DFT (PBEsol) gives the band of the bend of OH bonded to Si (mixed with the bend of OH bonded to Ru and Si; the lower in wavenumber of 2 such; one mode per cell) at the reacting site before the step O-H* + O-Ru(EtCp)* → (O)2Ru* + EtCpH (earlier: Ru(EtCp)(dmpd) binds at O-H and loses dmpd as Hdmpd; dmpd = 2,4-dimethylpentadienyl) on a-SiO₂ surface at a coverage of 4.1 OH/nm² (1.5 nm² surface cell) (remark: not checked against measurements; one small patch, and a learned potential made the glass) an infrared intensity I⊥ (per cell, field perpendicular to the surface plane) of 11 km/mol.

r2SCAN+rVV10 gives the band of the rock of CH3 bonded to N (mixed with the antisymmetric N-C stretch of CH3 bonded to N; the 3rd highest in wavenumber of 3 such; 2 modes per cell) at the reacting site after the step HfCp(NMe2)3 → Hf(C5H5)(NMe2)2* + NMe2* on p(2×2) buckled-dimer reconstruction of clean Si(100) (1.2 nm² surface cell) (remark: not checked against measurements; the product may have lower forms) an infrared intensity I⊥ (per cell, field perpendicular to the surface plane) of 2.9 km/mol.